[rev-vdW-DF2] decomposition of surface-bound WOI to surface-bound WI and oxygen adatom on W(110): r(W···O) of the scissile bond in the transition structure = 2.55 Å, magnitude of the imaginary frequency at the transition state in the rigid-slab approximation = 38 1/cm, Bader charge on the adsorbate in the transition state (net) = -1.33 e, zero-point energy correction to the forward activation energy = -0.02 eV
[DFT-PBEsol] rutile TiO2 with 2 In for Ti and 2 interstitial H in 8 formula units, lowest arrangement found, stress-free, space group Ima2, the ideal rutile cell's axes a ≤ b (remark: not checked against measurements): unit-cell dimension a = 4.723 Å, length of lattice vector b = 4.723 Å, cell length c = 3.049 Å, cell volume per formula unit = 33.96 Å^3, maximum deviation of the cell angles from 90° = 3.2 degrees